Simulation summary

r²SCAN+rVV10 gives the ZrO2(100) (polar orthorhombic hafnia structure)–V(110) interface (remark: this method failed a lab check: a work of adhesion's change between two substrates) an interface separation energy of 2.89 J/m^2, an interfacial work of adhesion (bounded above by 2γ of the metal) of 2.89 J/m^2 and a contact angle θ of 90.6 deg.

r²SCAN+rVV10 gives Pm-3m NdCd(110) on F-43m BeTe(110) (remark: this method failed a lab check: work of separation) a work of separation per unit area of 1.25 J/m^2.

r²SCAN+rVV10 gives the MgBr2(0001) (P-3m1)/ZnS(0001)A (P6_3mc) [4H polytype] interface a work of separation per unit area of 0.129 J/m^2, a minimum distance across the interface d_min of 3.56 Å and an interface dipole Δ of -0.0557 eV.

r²SCAN+rVV10 predicts that the V2C(110) (ζ-Fe2N type)–Cu(001) interface has an interface separation energy of 3.50 J/m^2, an interfacial work of adhesion (bounded above by 2γ of the metal) of 3.50 J/m^2, a contact angle θ of 42.9 deg and a vertical distance across the interface of 1.59 Å.

r²SCAN+rVV10 predicts that the KF(100) (Fm-3m)/InNbO4(110) (P2/c) interface has a work of separation per unit area of 0.504 J/m^2, a minimum distance across the interface d_min of 2.12 Å and an interface dipole Δ of -2.16 eV.

r²SCAN+rVV10 gives the InAs(110) (F-43m)/Te(10-10) (P3_121) interface a work of separation per unit area of 0.538 J/m^2, a minimum distance across the interface d_min of 2.67 Å and an interface dipole Δ of -0.0712 eV.

r²SCAN+rVV10 predicts that the Fe(110) (Im-3m)/BaF2(110) (Fm-3m) interface (remark: this method failed a lab check: work of separation) has a work of separation per unit area of 0.399 J/m^2.

r²SCAN+rVV10 gives the MoO2(100) (P4_2/mnm)/CaZrO3(001) (Pnma) interface (remark: this method failed a lab check: work of separation) a work of separation per unit area of 1.24 J/m^2.

r²SCAN+rVV10 gives the Hf(10-10) (P6_3/mmc)/AlGaN2(110) (Pmc2_1) [wurtzite (10-10)] interface, fit 2 (remark: this method failed a lab check: work of separation) a work of separation per unit area of 4.15 J/m^2.

r²SCAN+rVV10 gives the CaB2O4(101) (Pbcn)/BaAl2Te4(100) (P4/nbm) interface a work of separation per unit area of 0.336 J/m^2, a minimum distance across the interface d_min of 2.67 Å and an interface dipole Δ of -1.10 eV.

r²SCAN+rVV10 gives the CsF(100) (Fm-3m)/PbSe(100) (Fm-3m) interface a work of separation per unit area of 0.355 J/m^2, a minimum distance across the interface d_min of 3.07 Å and an interface dipole Δ of -1.57 eV.

r²SCAN+rVV10 predicts that the TiN(100) (Fm-3m)/ErAs(100) (Fm-3m) interface has a work of separation per unit area of 0.930 J/m^2, a minimum distance across the interface d_min of 2.67 Å and a work function of TiN minus that of ErAs of -1.23 eV.

r²SCAN+rVV10 predicts that the KCl(100) (Fm-3m)/SrGd2O4(001) (Pnma) interface has a work of separation per unit area of 0.455 J/m^2, a minimum distance across the interface d_min of 2.73 Å and an interface dipole Δ of -0.786 eV.

r²SCAN+rVV10 predicts that the Ru(0001) (P6_3/mmc)/PtSi(011) (Pnma) interface, fit 3 has a work of separation per unit area of 3.65 J/m^2, a minimum distance across the interface d_min of 2.26 Å and a work function of Ru minus that of PtSi of 0.0257 eV.

r²SCAN+rVV10 gives the Al(100) (Fm-3m)/BaTe(100) (Fm-3m) interface (remark: this method failed a lab check: work of separation) a work of separation per unit area of 0.548 J/m^2.

r²SCAN+rVV10 gives the AuSn(10-11) (P6_3/mmc)/GaN(100) (F-43m) interface (remark: this method failed a lab check: work of separation) a work of separation per unit area of 2.91 J/m^2.

r²SCAN+rVV10 predicts that the RbHoSe2(10-11) (R-3m)/Si(100) (Fd-3m) interface has a work of separation per unit area of 0.912 J/m^2, a minimum distance across the interface d_min of 2.30 Å and an interface dipole Δ of -1.93 eV.

r²SCAN+rVV10 gives P42/mnm RuO2(110) on P63/mmc PdTe(10-10), fit 2 a work of separation per unit area of 0.850 J/m^2, a minimum distance across the interface d_min of 1.97 Å and a work function of RuO2 minus that of PdTe of 0.536 eV.

r²SCAN+rVV10 gives Fm-3m BaF2(111) on P-3m1 La2O3(0001) a work of separation per unit area of 0.585 J/m^2, a minimum distance across the interface d_min of 2.51 Å and an interface dipole Δ of -1.15 eV.

r²SCAN+rVV10 predicts that the LiBr(100) (Fm-3m)/AgCl(100) (Fm-3m) interface has a work of separation per unit area of 0.640 J/m^2, a minimum distance across the interface d_min of 2.60 Å and an interface dipole Δ of 0.252 eV.

r²SCAN+rVV10 gives Fm-3m GeTe(111) on R-3 Zn2SiO4(21-31) a work of separation per unit area of 0.984 J/m^2, a minimum distance across the interface d_min of 1.88 Å and an interface dipole Δ of -0.311 eV.

r²SCAN+rVV10 gives the NaCl(110) (Fm-3m)/LiO(11-20) (P6_3/mmc) interface a work of separation per unit area of 0.921 J/m^2, a minimum distance across the interface d_min of 2.30 Å and an interface dipole Δ of -0.622 eV.

r²SCAN+rVV10 gives the ScB2(10-11) (P6/mmm)/Ti2AlC(0001) (P6_3/mmc) interface a work of separation per unit area of 3.66 J/m^2, a minimum distance across the interface d_min of 2.22 Å and a work function of ScB2 minus that of Ti2AlC of -1.01 eV.

r²SCAN+rVV10 gives the TiN(100) (Fm-3m)/SrHfO3(010) (Pnma) interface (remark: this method failed a lab check: work of separation) a work of separation per unit area of 2.41 J/m^2.

r²SCAN+rVV10 predicts that P63mc AlN(10-10) on P42/mnm MgF2(110) has a work of separation per unit area of 1.60 J/m^2, a minimum distance across the interface d_min of 1.79 Å and an interface dipole Δ of -0.446 eV.

r²SCAN+rVV10 gives the NaBr(100) (Fm-3m)/Sb2Te2Se(0001) (R-3m) interface a work of separation per unit area of 0.196 J/m^2, a minimum distance across the interface d_min of 3.61 Å and an interface dipole Δ of 0.00394 eV.

r²SCAN+rVV10 gives the Ba2ZnBi2(010) (Ibam)/Ca2V2O7(101) (P-1) interface a work of separation per unit area of 0.549 J/m^2, a minimum distance across the interface d_min of 2.57 Å and an interface dipole Δ of -0.542 eV.

r²SCAN+rVV10 predicts that the KMgF3(110) (Pm-3m)/BaSe(100) (Fm-3m) interface has a work of separation per unit area of 0.433 J/m^2, a minimum distance across the interface d_min of 2.63 Å and an interface dipole Δ of 0.211 eV.

r²SCAN+rVV10 predicts that the SrF2(110) (Fm-3m)/PbBi2S4(001) (Pnma) interface, fit 2 has a work of separation per unit area of 0.373 J/m^2, a minimum distance across the interface d_min of 2.39 Å and an interface dipole Δ of -1.41 eV.

r²SCAN+rVV10 gives the LiCl(100) (Fm-3m)/CaGeN2(100) (I-42d) interface a work of separation per unit area of 0.891 J/m^2, a minimum distance across the interface d_min of 1.90 Å and an interface dipole Δ of -0.811 eV.

r²SCAN+rVV10 predicts that the ZrO2(001) (P4_2/nmc)/Ta3I7(001) (Cmce) interface has a work of separation per unit area of 0.183 J/m^2, a minimum distance across the interface d_min of 3.18 Å and an interface dipole Δ of 0.508 eV.

r²SCAN+rVV10 predicts that the NdGa2(10-11) (P6/mmm)/NbFeSb(110) (F-43m) interface (remark: this method failed a lab check: work of separation) has a work of separation per unit area of 2.76 J/m^2.